First-principles data

TaSeS2 (Pnma) by r2SCAN -> average QTAIM charge of Ta 2.06 e, average QTAIM charge of Se -0.44 e, average QTAIM charge of S -0.81 e
Cs3Pu2ZrSe6 (C2/m) by r2SCAN+rVV10 -> average QTAIM charge of Cs 0.76 e, average QTAIM charge of Pu 1.65 e, average QTAIM charge of Zr 1.99 e, average QTAIM charge of Se -1.26 e
TiPdCu4 (F-43m) by r2SCAN -> average QTAIM charge of Ti 1.51 e, average QTAIM charge of Pd -0.64 e, average QTAIM charge of Cu -0.22 e
Cr3RhB3 (Cmcm) by r2SCAN -> average QTAIM charge of Cr 0.92 e, average QTAIM charge of Rh -0.76 e, average QTAIM charge of B -0.67 e
monoclinic Co2Ti3Si4 (C2/m) by r2SCAN -> average QTAIM charge of Ti 1.40 e, average QTAIM charge of Co -0.88 e, average QTAIM charge of Si -0.61 e
orthorhombic Sn2Al2Y3 (Immm) by r2SCAN -> average QTAIM charge of Y 1.53 e, average QTAIM charge of Sn -2.19 e
monoclinic ZrPu2Rb2Se6 (C2/m) by r2SCAN+rVV10 -> average QTAIM charge of Rb 0.81 e, average QTAIM charge of Pu 1.73 e, average QTAIM charge of Zr 2.08 e, average QTAIM charge of Se -1.19 e
Sr2LaCu9 (R-3m) by r2SCAN -> average QTAIM charge of Sr 1.21 e, average QTAIM charge of La 1.47 e, average QTAIM charge of Cu -0.43 e
tetragonal Ag4Mg3 (I4/mmm) by r2SCAN -> average QTAIM charge of Mg 1.56 e, average QTAIM charge of Ag -1.17 e
VCrAlC (P-6m2) by r2SCAN -> average QTAIM charge of V 1.02 e, average QTAIM charge of Cr 0.64 e, average QTAIM charge of Al -0.01 e, average QTAIM charge of C -1.65 e
hexagonal Pt2La2GeAs (P-6m2) by r2SCAN -> average QTAIM charge of La 1.69 e, average QTAIM charge of Pt -1.17 e, average QTAIM charge of Ge -0.39 e, average QTAIM charge of As -0.65 e
orthorhombic Ru2Tb3Ge3 (Cmcm) by r2SCAN -> average QTAIM charge of Tb 1.50 e, average QTAIM charge of Ru -0.98 e, average QTAIM charge of Ge -0.85 e